Calculated properties

Crystal & Symmetry & Method & Remark & Formation energy [eV atom⁻¹] & lab value \\
\hline
SrFeCoP$_2$ & I-4m2 & rMS-RPBEl & - & -0.76 & - \\
ordered Cd$_{0.8}$Zn$_{0.2}$S$_{0.2}$Te$_{0.8}$ & R3m & GGA-PBEsol & - & -0.41 & - \\
niobium digermanide (NbGe$_2$) & Fddd & r²SCAN & - & -0.29 & NbGe2 (hexagonal, P6222): formation enthalpy -87.1 kJ/mol (298 K, derived from disproportionation temperature and thermodynamic data) \\
Mg3SSeTe & Cm & HSE & - & -1.32 & - \\
LaYO$_4$ & P1 & MACE-MPA-0 (machine-learned potential) & - & -3.02 & - \\
VHfNbC$_3$ & P-3m1 & r²SCAN & - & -0.76 & - \\
ordered In$_{0.25}$Ga$_{0.625}$Al$_{0.125}$P & P3m1 & GGA-PBEsol & - & -0.35 & - \\
CaCd$_3$F$_4$Cl$_4$ & Pm & rVV10 & - & -2.19 & - \\
BaInAl & I4/mmm & r²SCAN+SOC & - & -0.32 & - \\
LaTaC$_2$ & R-3m & DFT-LDA & - & -0.22 & - \\
Cd2Hg5Te7 & R3m & MACE-MPA-0 (machine-learned potential) & - & -0.28 & - \\
InGeSbI$_6$ & P312 & GGA-PBEsol & - & -0.54 & - \\
Hf$_3$TaN & Pm-3m & r²SCAN & - & -0.81 & - \\
SnNbGe$_2$ & Pmc2$_1$ & HSE & - & 0.00 & - \\
CaLuZn4 & F-43m & PET-OMat-S (machine-learned potential) & - & -0.27 & - \\
TiRhIr$_2$Al$_8$ & P4/mmm & HSE & doubtful: it includes the strain energy of another functional's geometry & -0.61 & - \\
Y$_2$B$_3$C & Imm2 & r²SCAN & - & -0.54 & - \\
SrMgTi2O6 & Fm-3m & RPA@r²SCAN & - & -3.05 & - \\
ScPt6Al & P4/mmm & HSE & - & -1.03 & - \\
CaMgSe2 & C2/m & r²SCAN & - & -1.78 & - \\
SmOsGe$_3$ & I4mm & PET-OMat-S (machine-learned potential) & - & -0.45 & - \\
PtRh$_2$ & Cmcm & HSE & doubtful: it includes the strain energy of another functional's geometry & 0.11 & - \\
ordered In$_{0.4}$Al$_{0.6}$As$_{0.4}$Sb$_{0.6}$ & R3m & SevenNet-0 (machine-learned potential) & - & -0.21 & - \\
TiPdP & P-62m & r²SCAN & - & -0.97 & - \\
HfFeS$_2$ & P-31m & GGA-PBEsol & not the ground state & -0.90 & - \\
Co2NiAl3 & C2/m & RPA@r²SCAN & doubtful: it includes the strain energy of another functional's geometry & -0.35 & - \\
Sn2Cd2Se3Te & Pm & GGA-PBEsol & - & -0.33 & - \\
lithium tetrachloroaluminate (LiAlCl$_4$) & I-4 & SG4 & - & -1.60 & - \\
ordered Mg$_{0.875}$Hg$_{0.125}$O & Pmmm & revTPSS & doubtful: it includes the strain energy of another functional's geometry & -2.40 & - \\
MgLaSn & I4/mmm & r²SCAN & - & -0.71 & - \\
AgAu2Cu5 & Cmmm & r²SCAN & - & -0.01 & - \\
MgZrGa$_2$ & P4/mmm & DFT-LDA & - & -0.50 & - \\